DFT results

crystal; case; method; remark; result
the aqueous cleavage of the Si-O bond of SiF3-OSi(OSiH3)3 (a cluster model of SiO2) by H3PO4; 3 further explicit waters, etchant at 1 mol/L, associative path; ωB97M-V/C-PCM//B3LYP-D4; this method missed its lab check; "ΔG of the reactant complex vs. separated reactants (25 °C) 17.3 kJ mol⁻¹; free energy of intermediate 1 (adduct) at 25 °C with respect to the separated reactants 22.7 kJ mol⁻¹; Gibbs free energy of the second intermediate (adduct) relative to the separated reactants at 25 °C 47.5 kJ mol⁻¹; free energy at 25 °C of the third activated complex (cleavage of the Si-O bond) with the separated reactants taken as zero 52.0 kJ mol⁻¹; relative Gibbs energy of the post-reaction complex (25 °C, separated reactants as zero) 36.3 kJ mol⁻¹"
aqueous-phase NH3 attack cleaving the Ti–N linkage of the Ti(OH)3-NHTi(OH)3 cluster representing an oxidized titanium nitride surface; explicit solvation by 3 further H2O, 1 mol dm⁻³ etchant, mechanism in which the metal first coordinates the new ligand; ωB97M-V/C-PCM//B3LYP-D4; "this method missed its lab check; includes the metal's uptake of water; the metal may hold too few waters; forms with a further bridge, which can be much lower, were left out"; "ΔG of the reactant complex vs. separated reactants (25 °C) -35.0 kJ mol⁻¹; free energy of the Ti–N bond-forming transition state TS1 relative to the isolated reactants at 25 °C 9.7 kJ mol⁻¹; relative Gibbs energy ΔG of the intermediate (bond uncleaved, incoming non-water group bound to the metal, 25 °C, separated reactants as zero) -22.1 kJ mol⁻¹; ΔG‡(TS2) with respect to the separated reactants for Ti–N bond scission at 25 °C -6.6 kJ mol⁻¹; relative Gibbs energy of the post-reaction complex (25 °C, separated reactants as zero) -72.3 kJ mol⁻¹"
aqueous oxidation of the Si-C bond of SiF3-CH3 (a cluster model of a low-k organosilicate) by HO2⁻; 1 M etchant, +3 explicit H2O, multi-step oxidation; LC-ωPBE-D3(BJ)/SMD//B3LYP-D4; this method missed its lab check; "ΔG of the reactant complex vs. separated reactants (25 °C) 35.7 kJ mol⁻¹; ΔG of the adduct intermediate with respect to the separate reactants at 25 °C -23.6 kJ mol⁻¹; Gibbs energy of the second transition state relative to the separated reactants (Si-O forms, C-O forms, Si-C breaks, O-O breaks and H transfer, 25 °C) 121.9 kJ/mol; relative Gibbs energy of the post-reaction complex (25 °C, separated reactants as zero) -384.6 kJ mol⁻¹"
aqueous cleavage of the Si-H bond of SiH-H on an edge of a ten-atom cage cut from silicon and capped with H, as on a (100) face (a cluster model of silicon) by HF2⁻; associative pathway, 3 additional explicit waters, etchant concentration 1 mol/L; ωB97M-V/C-PCM//B3LYP-D4; this method missed its lab check; "ΔG of the reactant complex vs. separated reactants (25 °C) 37.1 kJ mol⁻¹; ΔG of the adduct intermediate with respect to the separate reactants at 25 °C 57.0 kJ mol⁻¹; Gibbs free energy of TS2 (Si–H bond cleavage with H transfer) relative to the separated reactants at 25 °C 97.0 kJ mol⁻¹; relative Gibbs energy of the post-reaction complex (25 °C, separated reactants as zero) -44.5 kJ mol⁻¹"
the aqueous oxidation of the Si-H bond of Si(OH)2F-H by HO2⁻; 3 further explicit waters, etchant at 1 mol/L, multistep oxidation; PBE0-D3(BJ)/SMD//B3LYP-D4; this method missed its lab check; "ΔG of the reactant complex vs. separated reactants (25 °C) -28.5 kJ mol⁻¹; free energy of the Si–O bond-forming transition state TS1 relative to the isolated reactants at 25 °C 9.2 kJ mol⁻¹; ΔG of the adduct intermediate with respect to the separate reactants at 25 °C -22.9 kJ mol⁻¹; G(TS2) − G(separated reactants) at 25 °C (TS2: H–O formation, Si–H and O–O cleavage) 27.7 kJ mol⁻¹; relative Gibbs energy of the post-reaction complex (25 °C, separated reactants as zero) -464.5 kJ mol⁻¹"
aqueous reaction in which the HO2⁻ anion oxidizes the germanium–silicon bond of the SiGe model cluster Ge(GeH3)(SiH3)(OH)-SiH3; 1 M etchant, +3 explicit H2O, multi-step oxidation; r2SCAN-D4/SMD//B3LYP-D4; this method missed its lab check; "ΔG of the reactant complex vs. separated reactants (25 °C) 1.4 kJ mol⁻¹; free energy of the Si–O bond-forming transition state TS1 relative to the isolated reactants at 25 °C 20.5 kJ mol⁻¹; G(INT1) − G(separated reactants) at 25 °C with the bond intact 2.0 kJ mol⁻¹; ΔG‡(TS2) with respect to the separated reactants for Ge–Si bond scission at 25 °C 20.1 kJ mol⁻¹; G(INT2) − G(separated reactants) at 25 °C (bond cleaved, no new bond in its place) -6.0 kJ mol⁻¹; Gibbs energy of the third transition state relative to the separated reactants (Ge-O forms and O-O breaks, 25 °C) 11.9 kJ/mol"
aqueous cleavage of the Si-N bond of Si(NH2)3-NHSiH3 (a cluster model of silicon nitride) by H2O2 (keeping its O-O bond); associative pathway, 3 additional explicit waters, etchant concentration 1 mol/L; ωB97M-V/C-PCM//B3LYP-D4; this method missed its lab check; "ΔG of the reactant complex vs. separated reactants (25 °C) 22.3 kJ mol⁻¹; free energy of the Si–O bond-forming transition state TS1 relative to the isolated reactants at 25 °C 62.3 kJ mol⁻¹; free energy of intermediate 1 (adduct) at 25 °C with respect to the separated reactants 3.6 kJ mol⁻¹; relative Gibbs energy of TS2 (hydrogen transfer, 25 °C, separated reactants as zero) 48.8 kJ mol⁻¹; Gibbs free energy of the second intermediate (adduct) relative to the separated reactants at 25 °C 40.8 kJ mol⁻¹; free energy at 25 °C of the third activated complex (cleavage of the Si-N bond) with the separated reactants taken as zero 46.1 kJ mol⁻¹"
the aqueous cleavage of the Hf-O bond of Hf(OH)3-OSi(OH)3 (a cluster model of a silicate of Hf) by H3PO4; 3 further explicit waters, etchant at 1 mol/L, a path on which the metal first binds the new group; ωB97M-V/SMD//B3LYP-D4; "this method missed its lab check; includes the metal's uptake of water; the metal may hold too few waters; forms with a further bridge, which can be much lower, were left out"; "ΔG of the reactant complex vs. separated reactants (25 °C) -68.9 kJ mol⁻¹; free energy of the Hf–O bond-forming transition state TS1 relative to the isolated reactants at 25 °C -27.3 kJ mol⁻¹; ΔG of the first intermediate (bond unbroken, new non-aqua ligand on the metal) vs. separated reactants at 25 °C -92.1 kJ mol⁻¹; G(INT2) − G(separated reactants) at 25 °C (bond intact, new non-aqua ligand on the metal) -61.6 kJ mol⁻¹; free energy at 25 °C of the third activated complex (cleavage of the Hf-O bond) with the separated reactants taken as zero -34.3 kJ mol⁻¹; relative Gibbs energy of the post-reaction complex (25 °C, separated reactants as zero) -58.3 kJ mol⁻¹"
aqueous Si-H hydrolysis of the SiGe model cluster Si(GeH3)(SiH3)(OH)-H by H2O; adduct-free direct route in pure H₂O, 3 explicit waters in addition to the reactants; r2SCAN-D4/SMD//B3LYP-D4; this method missed its lab check; "ΔG of the reactant complex vs. separated reactants (25 °C) 10.2 kJ mol⁻¹; transition-state Gibbs energy with respect to the separated reactants at 25 °C (Si-O bond forming, Si-H bond breaking, 3 hydrogen transfers) 86.8 kJ mol⁻¹; relative Gibbs energy of the post-reaction complex (25 °C, separated reactants as zero) -65.7 kJ mol⁻¹"
breaking of the Zr-O bond in a cluster model of ZrO2, Zr(OH)3-OZr(OH)3, on reaction with Cl⁻ in the aqueous phase; explicit solvation by 3 further H2O, 1 mol dm⁻³ etchant, mechanism in which the metal first coordinates the new ligand; ωB97M-V/SMD//B3LYP-D4; "this method missed its lab check; includes the metal's uptake of water; the metal may hold too few waters; forms with a further bridge, which can be much lower, were left out"; "ΔG of the reactant complex vs. separated reactants (25 °C) -64.7 kJ mol⁻¹; free energy of the Zr–Cl bond-forming transition state TS1 relative to the isolated reactants at 25 °C -42.9 kJ mol⁻¹; relative Gibbs energy ΔG of the intermediate (bond uncleaved, incoming non-water group bound to the metal, 25 °C, separated reactants as zero) -76.7 kJ mol⁻¹; ΔG‡(TS2) with respect to the separated reactants for Zr–O bond scission at 25 °C -22.7 kJ mol⁻¹; relative Gibbs energy of the post-reaction complex (25 °C, separated reactants as zero) -29.6 kJ mol⁻¹"
Si–N bond cleavage in the silicon nitride cluster model Si(NH2)3-NH2 by two HF molecules in aqueous solution; explicit solvation by 3 extra waters, 1 molar etchant in preassociated form, associative channel; ωB97M-V/SMD//B3LYP-D4; this method missed its lab check; "ΔG of the reactant complex vs. separated reactants (25 °C) -16.8 kJ mol⁻¹; free energy of the Si–F bond-forming transition state TS1 relative to the isolated reactants at 25 °C -2.4 kJ mol⁻¹; free energy of intermediate 1 (adduct) at 25 °C with respect to the separated reactants -51.7 kJ mol⁻¹; G(TS2, 2 H transfers) − G(separated reactants) at 25 °C -46.8 kJ mol⁻¹; Gibbs free energy of the second intermediate (adduct) relative to the separated reactants at 25 °C -88.9 kJ mol⁻¹; free energy at 25 °C of the third activated complex (cleavage of the Si-N bond) with the separated reactants taken as zero -48.5 kJ mol⁻¹"
the aqueous cleavage of the Si-Si bond of SiH2(OH)-Si(GeH3)3 (a cluster model of SiGe) by HF2⁻; 3 further explicit waters, etchant at 1 mol/L, associative path; r2SCAN-D4/SMD//B3LYP-D4; this method missed its lab check; "ΔG of the reactant complex vs. separated reactants (25 °C) 17.9 kJ mol⁻¹; free energy of the Si–F bond-forming transition state TS1 relative to the isolated reactants at 25 °C 54.7 kJ mol⁻¹; free energy of intermediate 1 (adduct) at 25 °C with respect to the separated reactants 32.6 kJ mol⁻¹; G(TS2) − G(separated reactants) for the Si–Si bond-breaking step at 25 °C 38.1 kJ mol⁻¹; G_rel of intermediate 2 after bond scission and attachment of a new group to the center (25 °C, reference: separated reactants) 25.0 kJ mol⁻¹; ΔG‡ for H transfer via TS3 measured from the separated reactants at 25 °C 21.2 kJ mol⁻¹"
aqueous cleavage of the Si-O bond of Si(CH2NH2)(OH)2-OSiH3 (a cluster model of a low-k film or a silane's monolayer) by OH⁻; associative pathway, 3 additional explicit waters, etchant concentration 1 mol/L; r2SCAN-D4/SMD//B3LYP-D4; this method missed its lab check; "ΔG of the reactant complex vs. separated reactants (25 °C) -39.8 kJ mol⁻¹; free energy of TS1 (Si–O formation with H transfer) relative to the isolated reactants at 25 °C 21.1 kJ mol⁻¹; ΔG of the adduct intermediate with respect to the separate reactants at 25 °C -9.1 kJ mol⁻¹; ΔG‡(TS2) with respect to the separated reactants for Si–O bond scission at 25 °C 7.7 kJ mol⁻¹; relative Gibbs energy of the post-reaction complex (25 °C, separated reactants as zero) -39.6 kJ mol⁻¹"
Si-C bond breaking in the Si(OH)3-CH2SiH3 model cluster for SiC or SiCO (etch species: NH2O⁻, solvent: water); associative pathway, 3 additional explicit waters, etchant concentration 1 mol/L; LC-ωPBE-D3(BJ)/SMD//B3LYP-D4; this method missed its lab check; "ΔG of the reactant complex vs. separated reactants (25 °C) -22.7 kJ mol⁻¹; free energy of the Si–O bond-forming transition state TS1 relative to the isolated reactants at 25 °C 22.4 kJ mol⁻¹; ΔG of the adduct intermediate with respect to the separate reactants at 25 °C 14.7 kJ mol⁻¹; free energy of the second transition state (Si–C bond breaking and hydrogen transfer) relative to the isolated reactants at 25 °C 118.1 kJ mol⁻¹; relative Gibbs energy of the post-reaction complex (25 °C, separated reactants as zero) -79.5 kJ mol⁻¹"
the aqueous cleavage of the Zr-N bond of ZrF3-NHZr(OH)3 (a cluster model of the oxidised surface of a nitride of Zr) by HCl; 3 further explicit waters, etchant at 1 mol/L, its parts already together, a path on which the metal first binds the new group; PBE0-D3(BJ)/SMD//B3LYP-D4; "this method missed its lab check; includes the metal's uptake of water; the metal may hold too few waters; forms with a further bridge, which can be much lower, were left out"; "ΔG of the reactant complex vs. separated reactants (25 °C) -154.2 kJ mol⁻¹; free energy of the Zr–Cl bond-forming transition state TS1 relative to the isolated reactants at 25 °C -124.2 kJ mol⁻¹; relative Gibbs energy ΔG of the intermediate (bond uncleaved, incoming non-water group bound to the metal, 25 °C, separated reactants as zero) -169.0 kJ mol⁻¹; ΔG‡(TS2) with respect to the separated reactants for Zr–N bond scission at 25 °C -111.0 kJ mol⁻¹; relative Gibbs energy of the post-reaction complex (25 °C, separated reactants as zero) -215.5 kJ mol⁻¹"
splitting of the silicon–bromine bond of Si(SiH3)3–Br (a cluster mimicking silicon etched with a halogen) by solvent water with assistance from H3PO4; associative pathway, 3 additional explicit waters, etchant concentration 1 mol/L; r2SCAN-D4/SMD//B3LYP-D4; this method missed its lab check; "ΔG of the reactant complex vs. separated reactants (25 °C) 25.4 kJ mol⁻¹; ΔG of the adduct intermediate with respect to the separate reactants at 25 °C 28.5 kJ mol⁻¹; free energy at 25 °C of the transition state TS2 for Si–Br cleavage with 2-fold H transfer relative to the reactants at infinite separation 26.5 kJ mol⁻¹; relative Gibbs energy of the post-reaction complex (25 °C, separated reactants as zero) 5.7 kJ mol⁻¹"
the aqueous cleavage of the Si-O bond of Si(OH)2-O in the ring Si(OH)2O(SiH2O)3 (a cluster model of SiO2) by HF2⁻; 3 further explicit waters, etchant at 1 mol/L, associative path; LC-ωPBE-D3(BJ)/SMD//B3LYP-D4; this method missed its lab check; "ΔG of the reactant complex vs. separated reactants (25 °C) 15.4 kJ mol⁻¹; free energy of the Si–F bond-forming transition state TS1 relative to the isolated reactants at 25 °C 49.8 kJ mol⁻¹; ΔG of the adduct intermediate with respect to the separate reactants at 25 °C 34.5 kJ mol⁻¹; Gibbs free energy ΔG at 25 °C of the second transition state, in which the Si–O bond breaks and H is transferred, referenced to infinitely separated reactants 42.7 kJ mol⁻¹; relative Gibbs energy of the post-reaction complex (25 °C, separated reactants as zero) 22.7 kJ mol⁻¹"
breaking of the Si-O bond in a cluster model of SiO2, Si(OH)3-OSiH3, on reaction with F⁻ in the aqueous phase; associative pathway, 6 additional explicit waters, etchant concentration 1 mol/L; PBE0-D3(BJ)/SMD//B3LYP-D4; this method missed its lab check; "ΔG of the reactant complex vs. separated reactants (25 °C) -5.0 kJ mol⁻¹; free energy of the Si–F bond-forming transition state TS1 relative to the isolated reactants at 25 °C 36.9 kJ mol⁻¹; ΔG of the adduct intermediate with respect to the separate reactants at 25 °C 17.2 kJ mol⁻¹; ΔG‡(TS2) with respect to the separated reactants for Si–O bond scission at 25 °C 56.8 kJ mol⁻¹; relative Gibbs energy of the post-reaction complex (25 °C, separated reactants as zero) 12.4 kJ mol⁻¹"
aqueous cleavage of the Ge-O bond of Ge(OH)3-OSiH3 (a cluster model of SiGe's oxide) by H2O2 (keeping its O-O bond); associative pathway, 3 additional explicit waters, etchant concentration 1 mol/L; ωB97M-V/C-PCM//B3LYP-D4; this method missed its lab check; "ΔG of the reactant complex vs. separated reactants (25 °C) 20.5 kJ mol⁻¹; free energy of TS1 (Ge–O formation with H transfer) relative to the isolated reactants at 25 °C 49.4 kJ mol⁻¹; ΔG of the adduct intermediate with respect to the separate reactants at 25 °C 45.8 kJ mol⁻¹; Gibbs free energy ΔG at 25 °C of the second transition state, in which the Ge–O bond breaks and H is transferred, referenced to infinitely separated reactants 74.4 kJ mol⁻¹; relative Gibbs energy of the post-reaction complex (25 °C, separated reactants as zero) 42.2 kJ mol⁻¹"
breaking of the Si-O bond in a cluster model of SiO2, Si(OSiH3)(OH)2-OSiH3, on reaction with HCl in the aqueous phase; explicit solvation by 3 extra waters, 1 molar etchant in preassociated form, associative channel; ωB97M-V/SMD//B3LYP-D4; this method missed its lab check; "ΔG of the reactant complex vs. separated reactants (25 °C) 13.8 kJ mol⁻¹; ΔG of the adduct intermediate with respect to the separate reactants at 25 °C 82.4 kJ mol⁻¹; ΔG‡(TS2) with respect to the separated reactants for Si–O bond scission at 25 °C 85.6 kJ mol⁻¹; relative Gibbs energy of the post-reaction complex (25 °C, separated reactants as zero) 61.5 kJ mol⁻¹"
the aqueous cleavage of the Si-N bond of SiF3-NHSi(OH)3 (a cluster model of silicon nitride) by HF; 3 further explicit waters, etchant at 1 mol/L, associative path; ωB97M-V/SMD//B3LYP-D4; this method missed its lab check; "ΔG of the reactant complex vs. separated reactants (25 °C) 19.9 kJ mol⁻¹; free energy of TS1 (Si–F formation with H transfer) relative to the isolated reactants at 25 °C 27.7 kJ mol⁻¹; free energy of intermediate 1 (adduct) at 25 °C with respect to the separated reactants -6.5 kJ mol⁻¹; relative Gibbs energy of TS2 (hydrogen transfer, 25 °C, separated reactants as zero) 4.6 kJ mol⁻¹; Gibbs free energy of the second intermediate (adduct) relative to the separated reactants at 25 °C -26.1 kJ mol⁻¹; ΔG(isolated reactants → TS3) at 25 °C with the Si-O bond forming in TS3 -17.0 kJ mol⁻¹"
the aqueous cleavage of the Si-N bond of Si(NHSiH3)(OH)2-NHSiH3 (a cluster model of silicon nitride) by water (helped by H3PO4); 3 further explicit waters, etchant at 1 mol/L, associative path; PBE0-D3(BJ)/SMD//B3LYP-D4; this method missed its lab check; "ΔG of the reactant complex vs. separated reactants (25 °C) 12.8 kJ mol⁻¹; free energy of the Si–O bond-forming transition state TS1 relative to the isolated reactants at 25 °C 50.3 kJ mol⁻¹; free energy of intermediate 1 (adduct) at 25 °C with respect to the separated reactants 33.3 kJ mol⁻¹; Gibbs free energy of the second intermediate (adduct) relative to the separated reactants at 25 °C 28.0 kJ mol⁻¹; ΔG‡ for H transfer via TS3 measured from the separated reactants at 25 °C 32.0 kJ mol⁻¹; relative free energy ΔG of the adduct INT3 at 25 °C with the separated reactants as reference 4.8 kJ mol⁻¹"
aqueous-phase H3PO4 attack cleaving the Hf–N linkage of the Hf(OH)3-NHHf(OH)3 cluster representing an oxidized hafnium nitride surface; explicit solvation by 3 further H2O, 1 mol dm⁻³ etchant, mechanism in which the metal first coordinates the new ligand; ωB97M-V/SMD//B3LYP-D4; "this method missed its lab check; includes the metal's uptake of water; the metal may hold too few waters; forms with a further bridge, which can be much lower, were left out"; "ΔG of the reactant complex vs. separated reactants (25 °C) -138.2 kJ mol⁻¹; free energy of the Hf–O bond-forming transition state TS1 relative to the isolated reactants at 25 °C -125.6 kJ mol⁻¹; relative Gibbs energy ΔG of the intermediate (bond uncleaved, incoming non-water group bound to the metal, 25 °C, separated reactants as zero) -203.6 kJ mol⁻¹; relative Gibbs energy of the post-reaction complex (25 °C, separated reactants as zero) -253.9 kJ mol⁻¹"
breaking of the silicon-silicon bond in SiH(SiH3)2-SiH3 (a molecular model of silicon) by HCl under aqueous conditions; 3 more waters included explicitly, 1 mol dm⁻³ etchant with its components already associated, proceeds directly with no adduct; ωB97M-V/SMD//B3LYP-D4; this method missed its lab check; "ΔG of the reactant complex vs. separated reactants (25 °C) 26.6 kJ mol⁻¹; Gibbs energy of the transition state relative to the separated reactants (Si-Cl forms, Si-Si breaks and H transfer, 25 °C) 138.6 kJ/mol; relative Gibbs energy of the post-reaction complex (25 °C, separated reactants as zero) -22.8 kJ mol⁻¹"
aqueous cleavage of the Si-O bond of Si(OH)2F-OSi(OH)3 (a cluster model of SiO2) by water (helped by NH4⁺); associative pathway, 3 additional explicit waters, etchant concentration 1 mol/L; PBE0-D3(BJ)/SMD//B3LYP-D4; this method missed its lab check; "ΔG of the reactant complex vs. separated reactants (25 °C) -0.2 kJ mol⁻¹; free energy of the Si–O bond-forming transition state TS1 relative to the isolated reactants at 25 °C 42.3 kJ mol⁻¹; free energy of intermediate 1 (adduct) at 25 °C with respect to the separated reactants 33.6 kJ mol⁻¹; relative Gibbs energy of TS2 (hydrogen transfer, 25 °C, separated reactants as zero) 53.8 kJ mol⁻¹; Gibbs free energy of the second intermediate (adduct) relative to the separated reactants at 25 °C 48.6 kJ mol⁻¹; ΔG‡ for H transfer via TS3 measured from the separated reactants at 25 °C 55.2 kJ mol⁻¹"
Ge-Ge bond cleavage in Ge(OH)3-GeH3 (a cluster model of germanium) by OH⁻ in aqueous solution; associative pathway, 3 additional explicit waters, etchant concentration 1 mol/L; ωB97M-V/SMD//B3LYP-D4; this method missed its lab check; "ΔG of the reactant complex vs. separated reactants (25 °C) 10.1 kJ mol⁻¹; free energy of the Ge–O bond-forming transition state TS1 relative to the isolated reactants at 25 °C 33.3 kJ mol⁻¹; free energy of intermediate 1 (adduct) at 25 °C with respect to the separated reactants 9.2 kJ mol⁻¹; G(TS2) − G(separated reactants) for the Ge–Ge bond-breaking step at 25 °C 63.3 kJ mol⁻¹; G_rel of intermediate 2 after bond scission and attachment of a new group to the center (25 °C, reference: separated reactants) 56.2 kJ mol⁻¹; ΔG‡ for H transfer via TS3 measured from the separated reactants at 25 °C 77.4 kJ mol⁻¹"
the aqueous oxidation of the Si-Si bond of SiH-Si under the dimer of a nine-atom cage cut from Si(100) and capped with H (a cluster model of silicon) by HO2⁻; 3 further explicit waters, etchant at 1 mol/L, multistep oxidation; LC-ωPBE-D3(BJ)/SMD//B3LYP-D4; this method missed its lab check; "ΔG of the reactant complex vs. separated reactants (25 °C) 14.4 kJ mol⁻¹; G(intermediate) − G(separated reactants) with the bond still intact at 25 °C 23.8 kJ mol⁻¹; relative free energy ΔG of transition state 2 (Si–O formation with rupture of Si–Si and O–O) at 25 °C with the separated reactants taken as zero 75.3 kJ mol⁻¹; relative Gibbs energy of the post-reaction complex (25 °C, separated reactants as zero) -470.0 kJ mol⁻¹"
H2O2-induced oxidation in water of the Ge–Si linkage in a GeH(SiH3)F–SiH3 cluster representing SiGe; 1 M etchant, +3 explicit H2O, multi-step oxidation; r2SCAN-D4/SMD//B3LYP-D4; this method missed its lab check; "ΔG of the reactant complex vs. separated reactants (25 °C) 22.6 kJ mol⁻¹; G(INT1) − G(separated reactants) at 25 °C with the bond intact 61.7 kJ mol⁻¹; G(INT2) − G(separated reactants) at 25 °C (bond cleaved, no new bond in its place) 62.0 kJ mol⁻¹; Gibbs energy of the third transition state relative to the separated reactants (Ge-O forms, O-O breaks and 2 H transfers, 25 °C) 85.9 kJ/mol; relative Gibbs energy of the post-reaction complex (25 °C, separated reactants as zero) -418.5 kJ mol⁻¹"
Si-Si oxidation by H2O2(aq) at Si(OH)F-Si (edge of H-passivated Si10 cage, Si(100) cluster model); 1 M etchant, +3 explicit H2O, multi-step oxidation; ωB97M-V/SMD//B3LYP-D4; this method missed its lab check; "ΔG of the reactant complex vs. separated reactants (25 °C) 23.6 kJ mol⁻¹; ΔG of the adduct intermediate with respect to the separate reactants at 25 °C 44.9 kJ mol⁻¹; G_rel of TS2 (Si–O formation + Si–Si scission + O–O scission + H transfer, 25 °C, zero at isolated reactants) 69.1 kJ mol⁻¹; relative Gibbs energy of the post-reaction complex (25 °C, separated reactants as zero) -505.8 kJ mol⁻¹"
aqueous oxidation of the Si-H bond of Si(SiH3)3-H (a cluster model of silicon) by peracetic acid with HF; 3 additional explicit water molecules, 1 M preassociated etchant, single-step oxidation; LC-ωPBE-D3(BJ)/SMD//B3LYP-D4; this method missed its lab check; "ΔG of the reactant complex vs. separated reactants (25 °C) 17.7 kJ mol⁻¹; Gibbs free energy of activation relative to the separated reactants at 25 °C (Si–O and H–O forming, Si–H and O–O breaking, 4 H transferred) 157.0 kJ mol⁻¹; relative Gibbs energy of the post-reaction complex (25 °C, separated reactants as zero) -381.5 kJ mol⁻¹"
breaking of the Si-Sn bond in a cluster model of SiGeSn, SiH3-SnH3, on reaction with F⁻ in the aqueous phase; associative pathway, 3 additional explicit waters, etchant concentration 1 mol/L; DLPNO-CCSD(T)/CBS//B3LYP-D4 plus ωB97M-V/SMD solvation; this method missed its lab check; "ΔG of the reactant complex vs. separated reactants (25 °C) 32.6 kJ mol⁻¹; free energy of the Si–F bond-forming transition state TS1 relative to the isolated reactants at 25 °C 63.0 kJ mol⁻¹; free energy of intermediate 1 (adduct) at 25 °C with respect to the separated reactants 30.8 kJ mol⁻¹; G_rel of intermediate 2 after bond scission and attachment of a new group to the center (25 °C, reference: separated reactants) 32.2 kJ mol⁻¹; ΔG(INT3) vs. separated reactants (bond broken, new group on the center, 25 °C) 29.2 kJ mol⁻¹; Gibbs free energy of the fourth transition state (H transfer) relative to the separated reactants at 25 °C 68.7 kJ mol⁻¹"
aqueous cleavage of the Si-C bond of Si(OH)3-CH=CH2 (a cluster model of a low-k film, as made or after a plasma) by acid hydrolysis with H3O⁺; microsolvated by 3 additional H2O, c(etchant) = 1 mol/L, direct path without an adduct; ωB97M-V/SMD//B3LYP-D4; "this method missed its lab check; probably too high, as the hydronium must stay beside the bond"; "ΔG of the reactant complex vs. separated reactants (25 °C) 28.4 kJ mol⁻¹; Gibbs free energy change from the isolated reactants to the first transition state, which involves hydrogen transfer, at 25 °C 139.2 kJ mol⁻¹; G(intermediate) − G(separated reactants) with the bond still intact at 25 °C 90.5 kJ mol⁻¹; Gibbs energy of the second transition state relative to the separated reactants (Si-O forms and Si-C breaks, 25 °C) 95.8 kJ/mol; relative Gibbs energy of the post-reaction complex (25 °C, separated reactants as zero) -55.5 kJ mol⁻¹"